rVV10 run on monoclinic MoWTe4 (Pm), neutral Te on the Mo site (TeMo) (site 2 of 2), calculated in a cell of 24 atoms finished: DOS within ~0.4 eV of EF = 0.382 states/eV per atom
DFT-PBE run on PtTaHfSe6, two-dimensional (2D) nanosheet (remark: doubtful) finished: DOS within ~0.4 eV of EF = 0.378 states/eV per atom
PBE+D3(BJ) run on trigonal MoTaSSe3 (P3m1), neutral vacant Ta site (VTa), calculated in a cell of 24 atoms finished: DOS within ~0.4 eV of EF = 0.251 states/eV per atom
DFT-r2SCAN run on monoclinic BiIn2Ni6Sb (P2), neutral vacant Ni site (VNi) (next to 2 Bi, 3 In, 5 Ni and 1 Sb), calculated in a cell of 30 atoms finished: DOS within ~0.4 eV of EF = 0.572 states/eV per atom
GFN1-xTB (tight binding) run on monoclinic Ti3NbO8 (P2/m), neutral vacant O site (VO) (site 1 of 4), calculated in a cell of 24 atoms finished: DOS within ~0.4 eV of EF = 0.568 states/eV per atom
revTPSS run on orthorhombic SiSn (Ama2) finished: DOS within ~0.4 eV of EF = 0.382 states/eV per atom
GFN1-xTB (tight binding) run on trigonal Si3C2Ge (P3m1), Bi-on-Ge substitution (BiGe), 1/4 substitution (remark: doubtful) finished: DOS within ~0.4 eV of EF = 0.189 states/eV per atom
DFT-r2SCAN run on monoclinic NiCoTiSi6 (Cm), Ag-on-Ni substitution (AgNi), 1/4 substitution finished: DOS within ~0.4 eV of EF = 0.269 states/eV per atom
DFT-PBE run on orthorhombic MoTaN2 (Pmm2) finished: DOS within ~0.4 eV of EF = 0.399 states/eV per atom
DFT-PBEsol run on BaCuP (P63/mmc) finished: DOS within ~0.4 eV of EF = 0.215 states/eV per atom
DFT-PBEsol run on orthorhombic Al3Hf4 (Cmmm) finished: DOS within ~0.4 eV of EF = 0.493 states/eV per atom
DFT-PBE run on hexagonal Hf3Sc (P63/mmc), Zr-on-Sc substitution (ZrSc), 1/6 substitution finished: DOS within ~0.4 eV of EF = 0.903 states/eV per atom
DFT-PBEsol run on fluorite-type LuH2 (Fm-3m), F substituting for H, 1 in 16 finished: DOS within ~0.4 eV of EF = 0.207 states/eV per atom
DFT-PBEsol run on hexagonal NbTa2N3 (P-6), S-on-N substitution (SN), 1/18 substitution finished: DOS within ~0.4 eV of EF = 0.185 states/eV per atom
rev-vdW-DF2 run on hexagonal NbSSe (P-6m2) (remark: doubtful) finished: DOS within ~0.4 eV of EF = 0.692 states/eV per atom
optB88-vdW run on rhombohedral TaHfC2 (R-3m), Sc-on-Ta substitution (ScTa), 25% Sc doping finished: DOS within ~0.4 eV of EF = 0.205 states/eV per atom
MS2 run on tetragonal AgCsF3 (I4/mcm) finished: DOS within ~0.4 eV of EF = 0.243 states/eV per atom
r²SCAN+D4 run on RbKSr6 (P-6m2) finished: DOS within ~0.4 eV of EF = 1.139 states/eV per atom
DFT (LDA) run on monoclinic Ta3CN2 (Cm), Bi-on-Ta substitution (BiTa) (6-fold site), 1/18 substitution finished: DOS within ~0.4 eV of EF = 0.271 states/eV per atom
DFT-PBE run on infinite-layer CuCaO2 finished: DOS within ~0.4 eV of EF = 0.188 states/eV per atom
DFT-PBEsol run on rhombohedral Hf2CN (R-3m), neutral vacant C site (VC), calculated in a cell of 32 atoms finished: DOS within ~0.4 eV of EF = 0.239 states/eV per atom
DFT-PBE run on hexagonal MoWN2 (P63/mmc), neutral Mo on the W site (MoW), calculated in a cell of 32 atoms finished: DOS within ~0.4 eV of EF = 0.423 states/eV per atom
optB88-vdW run on hexagonal AcN (P63mc), Si-on-N substitution (SiN), 16.7% Si doping (remark: doubtful: a missing or small moment may come from starting with too little spin, or none) finished: DOS within ~0.4 eV of EF = 0.667 states/eV per atom
AM05 run on trigonal GaBPAs (P3m1), neutral native Ga interstitial (Ga_i), calculated in a cell of 36 atoms finished: DOS within ~0.4 eV of EF = 0.120 states/eV per atom